DFT-r2SCAN predicts that Al13Tl3S21 [Cm] has an electron effective mass for density of states calculations of 2.1 m₀, a N_C (300 K) of 7.7e+19 cm⁻³, an energy separation to the next conduction band of 0.00 eV, a m_h of 8.8 m₀, an effective hole mass for density of states calculations of 5.5 m₀ and a 300 K effective density of valence-band states N_V of 3.2e+20 cm⁻³. r2SCAN+rVV10 predicts that Pu2NpCl8 [C2/m] has a max. atomic-sphere spin moment m_s of 5.14 μ_B. DFT-r2SCAN gives FeTb2Si2 [C2/m] a Weiss constant θ without 4f-electron moments of -356 K. DFT-r2SCAN gives Y6SiSe2S3 [C2/m] a Re(ε) at 633 nm of 0.83 and an imaginary dielectric function ε_2(633 nm) of 2.6.